Simulation summary

Compound & Space group & Theory & Remark & Result \\
\hline
tetragonal HgTa$_8$ & I4/mmm & PET-OMat-S (machine-learned potential) & - & volume 18.5 Å³ per atom \\
tetragonal MoTi$_3$Zr$_2$C$_6$ & P4/mmm & PET-MAD-S 1.6 (machine-learned potential) & without LO-TO splitting & top optical phonon 660 cm⁻¹ \\
monoclinic gallium tantalate (GaTaO$_4$) & C2/m & hybrid DFT (HSE06) & - & energy of formation -2.54 eV per atom \\
orthorhombic TiW$_3$C$_4$ & Cmm2 & revTPSS & - & volume 10.3 Å³ per atom \\